Computed values

ωB97M-V/SMD//B3LYP-D4 with no outer waters and a literature proton hydration energy run on the aqueous equilibrium [Y(HO2)(H2O)6]²⁺ ⇌ [Y(HO2)(OH)(H2O)5]⁺ + H⁺, ligand, in any protonation state: peroxide (remark: this method missed its lab check; the method's mean absolute error on like measurements is 4.1 log units) finished: acidity constant pK_a at 25 °C = 8.2, standard free energy of reaction (ΔG°_r, 25 °C) = 46.7 kJ/mol
ωB97M-V//r2SCAN+rVV10 run on EtSH adsorbed on a free monolayer of WSe2, undissociated, 0.66 molecules/nm² (remark: not checked against measurements) finished: ΔE_ads (negative means binding) = -0.39 eV
r2SCAN+rVV10 run on SiH(NMe2)3 adsorbed on TiN(111), with a full layer of NH in the places of the next N, undissociated, 1.08 molecules/nm² (remark: an idealized termination) finished: q_ads (Bader, net) = 0.00 e, Δφ upon adsorption = 0.15 eV
r2SCAN+rVV10 run on bare Si(100) in the p(2×2) buckled-dimer reconstruction, N atom (in N2, which has no bond to the surface; bonded to N; one of 2 alike) of reacted N2O (split into N2 (with no bond to the surface) and O (on Si)), adsorbed at an areal density of 0.85/nm² (remark: other products may be lower) finished: N–N bond length = 1.09 Å, height above the topmost non-hydrogen atom of the adsorbate-free surface = 2.4 Å
rev-vdW-DF2 run on CH3N* on Al-terminated RuAl(100) finished: total net Bader charge summed over the adsorbate atoms = -1.45 e, work-function difference between the surface with and without the adsorbate, one adsorbate per 1.07 nm² = 0.03 eV, highest harmonic wavenumber of the adsorbate = 2915 1/cm
HSE06 ΔSCF on r2SCAN geometries run on ordered Hf0.5Zr0.5O2 (Pc, No. 7), oxygen self-interstitial paired with interstitial hydrogen, polar orthorhombic phase, Hf and Zr in alternate (001) planes, charge +1, on the O site with 2 Zr at 2.04 to 2.16 Å and 1 Hf at 2.13 Å, atom: O with 1 H at 0.97 Å, 2 Hf at 2.16 to 2.23 Å, 1 Zr at 2.39 Å and 1 O at 2.43 Å, 1.0 Å from the defect (remark: such values missed their lab check) finished: O 1s BE shift referenced to the same crystallographic site in the pristine host = 2.57 eV, O 1s XPS chemical shift vs. the mean of all oxygen sites in the defect-free crystal = 2.33 eV
r2SCAN+rVV10 run on fluorinated monoclinic HfO2(-111), with 18.3 F per nm², band of the Hf-F stretch of F bonded to two Hf (mixed with the antisymmetric Hf-F stretch of F bonded to three Hf; skeletal bend at Hf bonded to five F and three O; 6 modes per cell), slab model with a cell area of 1.3 nm² (remark: such values missed their lab check in r2SCAN+rVV10; less sure, as it couples to atoms that were held) finished: harmonic freq. (intensity-weighted avg.) = 551 1/cm
ωB97M-V//ωB97X-D3(BJ) run on gaseous MgEtCl, name: chloro(ethyl)magnesium finished: E(cation, optimized) − E(cation, neutral geometry) = -0.66 eV
transition-state theory on rev-vdW-DF2//r2SCAN+rVV10 run on α-cristobalite SiO2(101) surface with a single-silanol density of 4.9 nm⁻², reaction O-H* + O-HfCl3* → (O)2HfCl2* + HCl (later ligand exchange; following O-H* + HfCl4 → O-HfCl3* + HCl; the grafted Hf is bonded to one O and one OH of the surface), 1.63 nm² simulation cell (remark: r2SCAN+rVV10 missed its lab check on barriers) finished: lg(k/s⁻¹) at 100 °C = 6.4, lg(k/s⁻¹) at 200 °C = 7.8, lg(k/s⁻¹) at 300 °C = 8.7, lg(k/s⁻¹) at 400 °C = 9.4
ωB97X-D3(BJ) run on gaseous Si(NH2)(OMe)2⁺, singlet, cation of: amidodimethoxosilicon finished: charge on the Si atom from Hirshfeld population analysis (HPA) = 0.80 e, Hirshfeld fragment charge of the amide (NH2) ligand = 0.10 e, Hirshfeld q(OMe) per ligand = 0.05 e
DD-PBE0 on HSE06 geometries run on 2H-aluminum nitride, aluminum vacancy, defect charge 0, electron spin 3/2, point symmetry close to C_3v finished: net spin magnetization summed over all Al sites = 0.01 electrons, net spin magnetization summed over all N sites = 2.99 electrons
r2SCAN ΔSCF run on wurtzite zinc oxide (P6_3mc, No. 186), oxygen vacancy, charge 0, atom: O with 4 Zn at 1.96 to 1.98 Å, 5.2 Å from the defect (remark: such values missed their lab check) finished: O 1s BE shift vs. pristine crystal = 0.04 eV, initial-state component of the oxygen 1s XPS chemical shift, referenced to the defect-free host = 0.04 eV, screening contribution to the O 1s binding-energy shift with respect to the pristine crystal = 0.00 eV
rev-vdW-DF2//r2SCAN+rVV10 run on hydroxylated rutile-SnO2(110) carrying 4.7 terminal OH nm⁻² and 4.7 bridging OH nm⁻², reaction O-Sn(NMe2)3* + H2O → O-Sn(NMe2)2(OH)* + HNMe2 (co-reactant's ligand exchange; following O-H* + Sn(NMe2)4 → O-Sn(NMe2)3* + HNMe2; the grafted Sn is bonded to one O and one OH of the surface), 1.29 nm² simulation cell (remark: not checked against measurements; includes a rearrangement after desorption; other bonds change too; sensitive to the slab's thickness) finished: energy of desorption of the gaseous product = -0.56 eV
LAK on r2SCAN geometries run on In-Ga-Zn oxide (amorphous, 2:2:1 metal atomic ratio), O atom (neighbours Zn at 2.04 Å (which has 4 O), In at 2.06 Å (5 O), In at 2.25 Å (5 O), Zn at 2.27 Å (4 O); 2.63 Å from the defect) at interstitial H (charge -1; as H on metal; nearest metals Ga at 1.7 Å, Zn at 1.7 Å, In at 3.0 Å, Ga at 3.0 Å and In at 3.2 Å) (remark: such values missed their lab check; a learned potential made the glass; usually not the lowest form at this charge; includes a lasting rearrangement of the glass) finished: nuclear quadrupole coupling constant C_Q of ¹⁷O = 2.61 MHz, ηQ = 0.89
HSE06 + Boltzmann transport with a constant relaxation time run on Y6Pt13Al4 intermetallic (Im-3m, No. 229), at the r2SCAN equilibrium geometry (remark: the same calculation in r2SCAN missed its lab check on Hall coefficients for a constant mean free path) finished: weak-field ordinary Hall coefficient at 295 K = -2.57 ×10⁻¹⁰ m³/C
detailed balance with unit sticking on r2SCAN+rVV10//rev-vdW-DF2 run on HCN adsorbed on Si-terminated tetragonal WSi2(112) (remark: the same calculation in rev-vdW-DF2 missed its lab check on binding energies; the surface itself rearranges) finished: desorption rate constant at 200 °C, log10(k/s⁻¹) = -0.8, desorption rate constant at 300 °C, log10(k/s⁻¹) = 2.4, desorption rate constant at 400 °C, log10(k/s⁻¹) = 4.6